Computed values

When TlRh2As2 in I4/mmm is calculated with PBEsol, the enthalpy of formation is -0.34 eV per atom. When Y2S3 in Fddd (no spin) is calculated with r2SCAN, the enthalpy of formation is -2.39 eV per atom. In the lab, Y2S3 (P21/m) shows a formation enthalpy of -1180 kJ/mol (298 K).